Simulation summary

Q: What does GGA-PBE give for Na2AgCuO4 (Amm2)?
A: The mean electron mass is 0.96 m_e.

Q: What does GGA-PBE give for an isolated sheet of SnSSe (ε_biax = +0.8% in plane)?
A: The mean electron mass is 0.35 m_e.

Task: estimate the GGA-PBEsol result for Ga2AlP2As (P3m1, trigonal) (remark: doubtful).
Answer: mean electron mass 0.37 m_e

Q: What does SCAN give for potassium tantalum vanadium oxide (K2TaVO6) (P4/mmm, tetragonal) (remark: doubtful: the gap is so narrow that the bands may be inverted)?
A: The mean electron mass is 0.36 m_e.

Task: estimate the PBE+D3(BJ) result for indium gallium sulfide (InGaS2) (R3m, rhombohedral).
Answer: mean electron mass 0.16 m_e

Task: estimate the GLLB-SC result for PbSnF2Br2 (P4mm, tetragonal).
Answer: mean electron mass 0.46 m_e

Q: What does PBE+D3(BJ) give for hafnium titanium iodide (HfTiI8) (P2, monoclinic) (uniaxial strain ε = +1% along [100]) (remark: doubtful)?
A: The mean electron mass is 2.18 m_e.

Task: estimate the rSCAN result for InGa3Al2N6 (P3m1).
Answer: mean electron mass 0.22 m_e